formula, space group, theory, result
hexagonal AuNbSe2, P63/mmc, r2SCAN, states at Fermi level with spin-orbit coupling 0.10 per eV per atom
Na2SrV4O12, P4/nbm, r2SCAN, quadrupole coupling size (Sr) 29.9 MHz; highest NQR line (Sr) 4.98 MHz; field gradient Vzz (V) -4.96 ×10²¹ V/m²; field gradient's asymmetry (V) 0.31; quadrupole coupling size (V) 6.23 MHz; highest NQR line (V) 1.32 MHz
monoclinic Na2SrMg(PO4)2, C2/c, r2SCAN, nearest neighbours (P–O) 1.52 Å; nearest neighbours (Mg–O) 2.04 Å; nearest neighbours (Na–O) 2.27 Å; nearest neighbours (Sr–O) 2.57 Å
triclinic C12H22N2O2S2, P-1, r2SCAN+rVV10, elastic constant (C45) 0.6 GPa; elastic constant (C46) 1.9 GPa; elastic constant (C56) 1.1 GPa
tetragonal Ta4MoFe, P4/mmm, r2SCAN, net moment 0.00 μB per atom
monoclinic K3Er2ScSe6, C2/m, r2SCAN+rVV10, volume 27.1 Å³ per atom
triclinic Ag5BiCl12, P-1, r2SCAN+rVV10, mean Bader basin volume (Ag) 17.5 Å³; mean Bader basin volume (Bi) 19.9 Å³; mean Bader basin volume (Cl) 28.2 Å³
monoclinic Mg3Rh2Zn4, C2/m, r2SCAN, unscreened plasma energy of free electrons 4.82 eV; least unscreened plasma energy over polarisations 4.51 eV; lowest plasmon 14.58 eV; plasmonic quality −ε1/ε2 at 633 nm 0.03; sunlight absorbed by an opaque piece 41 %; daylight through a 10 nm film 26 %
orthorhombic TmOsB2, Pnma, r2SCAN, absorption of a small sphere in water (400 to 700 nm) 12 μm²/μm³; absorption of a small sphere in water (700 to 1350 nm) 4.6 μm²/μm³
tetragonal SrYBi, I4/mmm, r2SCAN+rVV10, mean Bader basin volume (Sr) 22.9 Å³; mean Bader basin volume (Y) 26.0 Å³; mean Bader basin volume (Bi) 54.8 Å³
orthorhombic La2Pt9Ga, Cmmm, r2SCAN, "electrons per atom (filled shells, La 5d) 2.0; band centre from the Fermi level (filled shells, La 5d) -3.34 eV; electrons per atom (filled shells, La 4f) 0.2; band centre from the Fermi level (filled shells, La 4f) -2.25 eV; electrons per atom (filled shells, Pt 5d) 8.9; band centre from the Fermi level (filled shells, Pt 5d) -3.28 eV"
triclinic C12H14Cl2N2OSZn, P-1, r2SCAN+rVV10, mean Bader charge (Cl) -0.72 e
tetragonal CsTl(HF2)2, I422, r2SCAN, hole mass (in the ab plane) 2.0 m_e; hole mass (along c) 0.89 m_e
rhombohedral Y2NiIr3, R-3m, r2SCAN, states at Fermi level with spin-orbit coupling 0.63 per eV per atom; cohesive energy with spin-orbit coupling 6.11 eV/atom
monoclinic BiUSe4, C2/m, r2SCAN+rVV10 shifted to the HSE06 gap, refractive index at long wavelengths 3.04; electronic permittivity 9.24; refractive index at 589 nm 3.66; birefringence at long wavelengths 0.551; birefringence at 589 nm 0.822; onset of direct absorption at 1 per μm 1.82 eV
rhombohedral Y8C3OS3, R-3m, r2SCAN, energy of formation -1.63 eV per atom
hexagonal Ce3FeInS7, P63, r2SCAN, computed least direct gap 0.44 eV
tetragonal BaPt2In2, P4/nmm, r2SCAN, colour CIELAB (L*) 81; colour CIELAB (a*) 1; colour CIELAB (b*) 14; colour CIELAB (C*) 14
monoclinic SrGa7, C2/m, r2SCAN, reflectance (450 nm) 70 %; reflectance (550 nm) 70 %; reflectance (633 nm) 70 %; reflectance (650 nm) 70 %
orthorhombic MgMnSn, Pnma, r2SCAN, field gradient Vzz (Mg) -0.49 ×10²¹ V/m²; field gradient's asymmetry (Mg) 0.64; quadrupole coupling size (Mg) 2.37 MHz; highest NQR line (Mg) 0.664 MHz; field gradient Vzz (Mn) -1.19 ×10²¹ V/m²; field gradient's asymmetry (Mn) 0.84
HoTmAg2Te4, Cmm2, r2SCAN+rVV10, mean electron mass 0.55 electron masses
ScNi, Pnma, r2SCAN, field gradient Vzz (Sc) -2.29 ×10²¹ V/m²; field gradient's asymmetry (Sc) 0.86; quadrupole coupling size (Sc) 12.2 MHz; highest NQR line (Sc) 2.41 MHz; field gradient Vzz (Ni) -4.29 ×10²¹ V/m²; field gradient's asymmetry (Ni) 0.22
cubic spinel cadmium chromite, -, r2SCAN+U, net moment 0.86 μB per atom
BiNiTe, P3m1, r2SCAN+rVV10, volume 23.6 Å³ per atom
orthorhombic Li5NIBr, Imm2, r2SCAN, volume 18.8 Å³ per atom
orthorhombic AgPaS3, Pmc21, r2SCAN, states at the Fermi level per eV per atom of its element (Ag 4d) 0.015; states at the Fermi level per eV per atom of its element (Pa 6d) 0.018; states at the Fermi level per eV per atom of its element (Pa 5f) 0.064; states at the Fermi level per eV per atom of its element (S 3p) 0.025
triclinic C24H24Cl6Sb, P-1, r2SCAN+rVV10, energy of formation -0.18 eV per atom
orthorhombic thallium(I) fluoride, Pbcm, r2SCAN+rVV10 shifted to the HSE06 gap, onset of direct absorption at 1 per μm 3.87 eV; computed onset above band gap 0.29 eV; onset of direct absorption at 10 per μm 4.05 eV; direct absorption at 589 nm 0.00 per μm; efficiency of an ideal solar cell 0.5 μm thick by direct absorption 0.1 %
LuTeBr, Pmmn, r2SCAN+rVV10 shifted to the HSE06 gap, refractive index at 589 nm (along a) 2.63; refractive index at 589 nm (along b) 2.88; refractive index at 589 nm (along c) 2.40
NpOSe, P4/nmm, r2SCAN, nearest neighbours (Np–O) 2.33 Å; nearest neighbours (Np–Se) 3.03 Å
CaCo4As2, P42/mnm, r2SCAN, magnetisation 0.76 T; spin polarisation at Fermi level -39 %
rhombohedral Au2BiSb2, R-3m, r2SCAN+rVV10, nearest neighbours (Au–Sb) 2.70 Å; nearest neighbours (Au–Bi) 3.07 Å